Computed values

harmonic transition-state theory on RPBE//rev-vdW-DF2 predicts that the reaction Ru(C2H5)Cp(CO)2* → Ru(C2H5)Cp(CO)* + CO* on Ru(0001) precovered with 7.5 H per nm² (1.59 nm² cell) (remark: may be too fast, as any rise to the separated fragments isn't counted) has a log10 of the forward rate constant in s⁻¹ (200 °C) of 13.0, a log10 of the forward rate constant in s⁻¹ (300 °C) of 13.1, a log10 of the forward rate constant in s⁻¹ (400 °C) of 13.1 and a log10 of the reaction probability per collision from the gas (300 °C, if the layer doesn't block it) of -6.4.

r2SCAN predicts that AlN in the flat-layer P6_3/mmc-type hexagonal structure (planarity imposed), 16.7% of cation sites occupied by Sc (clamped to the wurtzite phase's (0001) plane at +3% biaxial strain, one quasi-random Al40Sc8N48 cell) (remark: not checked against measurements) has an energy relative to the wurtzite film of 143.9 meV per formula unit.

rev-vdW-DF2 predicts that the reaction Mo(PhEt)2* → Mo(cyclo[C(CHCH3)CHCHCHCHCH])(PhEt)* + H* on Mo(110) precovered with 9.1 H per nm² (1.75 nm² cell, PhEt: ethylbenzene) has a C-H distance in the transition state (breaking bond) of 1.48 Å, a magnitude of the transition state's imaginary frequency (rigid slab) of 883 cm-1, a net Bader charge on the adsorbate in the transition state of -0.78 e and a zero-point correction to the forward barrier of -0.15 eV.

B2GP-PLYP-D3(BJ)//ωB97X-D3(BJ) gives gaseous SnCl2(py) (name: dichloro(pyridine)tin) (remark: not checked against measurements) a vertical ionization energy of 8.77 eV, an adiabatic ionization energy of 8.21 eV, a vertical electron affinity of 0.40 eV, an adiabatic electron affinity of 0.90 eV and an anion vertical detachment energy of 1.22 eV.

HSE06 on r²SCAN geometries gives an O atom (neighbours Ga at 1.84 Å (which has 4 O), In at 2.07 Å (4 O), In at 2.26 Å (7 O); 2.46 Å from the defect) at an O vacancy (charge +1; the missing O was bonded to 1 In, 1 Ga and 1 Zn; nearest metals Zn at 1.8 Å, In at 1.9 Å, Ga at 2.4 Å, Zn at 3.0 Å and In at 3.3 Å) in a-In–Ga–Zn–O with cation ratio In:Ga:Zn = 2:1:2 (remark: a learned potential made the glass; this form is never the stable one in HSE06) a net s spin on the atom (in its PAW sphere) of 0.006 electrons and a net p spin on the atom (in its PAW sphere) of 0.062 electrons.

transition-state theory on r²SCAN+rVV10 gives the reaction SiH4(g) → SiH3* + H* (dissociative adsorption) at the two atoms of one dimer (bare Ge and bare Ge) on otherwise Cl-covered Ge(001)-2×1 (2.56 nm² cell) (remark: this method missed its lab check on barriers) a log10 of the rate of crossing the barrier in s⁻¹ (from the gas at 1 Torr, per free site, 300 °C) of 2.9, a log10 of the rate of crossing the barrier in s⁻¹ (from the gas at 1 Torr, per free site, 400 °C) of 3.0 and a log10 of the rate of crossing the barrier in s⁻¹ (from the gas at 1 Torr, per free site, 500 °C) of 3.1.

PBEsol gives wurtzite-structure AlN with 33.3% of its cation sites occupied by Y ((0001) film at +2% biaxial strain, one quasi-random Al32Y16N48 cell) (remark: the same calculation in r2SCAN+rVV10 missed its lab check) an optical permittivity perpendicular to c of 5.69 and an optical permittivity along c of 5.83.

PBEsol predicts that polar orthorhombic (Pca21) ZrO$_{2}$ with Gd on 6.25% of the cation sites and compensating vacancies on 1.56% of the O sites ((001) film at +1% biaxial strain, one quasi-random Zr30Gd2O63 cell, uniform polarization reversal with oxygen crossing the cation planes, through Pbcm) (remark: the same calculation in r2SCAN+rVV10 missed its lab check; real films switch at far lower fields) has an intrinsic coercive field from the path's steepest slope (forward) of 16.0 MV/cm and an intrinsic coercive field from the path's steepest slope (backward) of 14.5 MV/cm.

PBEsol + Boltzmann transport with a constant mean free path predicts that Ta$_{5}$N$_{6}$ in P6$_{3}$/mcm, hexagonal (r2SCAN structure) (remark: not checked against measurements) has a transverse orbital magnetoresistance Δρ/ρ (averaged over three axes, with field times mean free path at 100 T nm) of 2.1 %, a transverse orbital magnetoresistance Δρ/ρ (averaged over three axes, with field times mean free path at 1000 T nm) of 36 %, a longitudinal orbital magnetoresistance Δρ/ρ (averaged over three axes, with field times mean free path at 100 T nm) of 0.94 % and a longitudinal orbital magnetoresistance Δρ/ρ (averaged over three axes, with field times mean free path at 1000 T nm) of 15 %.

harmonic transition-state theory on optB88-vdW//rev-vdW-DF2 predicts that the reaction Rh(MeCp)(chd)* + O* → Rh(cyclo[CH2CHCHCHCHCH])(MeCp)* + OH* on Rh(111) (chd: 1,3-cyclohexadiene) (remark: the same calculation in rev-vdW-DF2 missed its lab check on barriers) has a log10 of the forward rate constant in s⁻¹ (200 °C, per site at unit coverages) of 1.2, a log10 of the forward rate constant in s⁻¹ (300 °C, per site at unit coverages) of 3.2, a log10 of the forward rate constant in s⁻¹ (400 °C, per site at unit coverages) of 4.6 and a log10 of the backward rate constant in s⁻¹ (300 °C, per site at unit coverages) of -13.4.

PBEsol gives MgPd$_{5}$P in P4/mmm, tetragonal (remark: not checked against measurements) a product ρλ of resistivity and mean free path (constant mean free path, along a) of 21.2 ×10⁻¹⁶ Ω m², a product ρλ of resistivity and mean free path (constant mean free path, along c) of 13.8 ×10⁻¹⁶ Ω m² and a product ρλ of resistivity and mean free path (constant mean free path, averaged over directions) of 18.0 ×10⁻¹⁶ Ω m².

rev-vdW-DF2 predicts that substitutional defect Y_Mo in an unsupported 2H-MoSe$_{2}$ sheet one monolayer thick (remark: a lower bound, as the guest's own compounds aren't counted; not checked against measurements) has a formation energy when neutral (Mo-rich, with Y from hcp Y) of 0.42 eV and a formation energy when neutral (Se-rich, with Y from hcp Y) of -1.43 eV.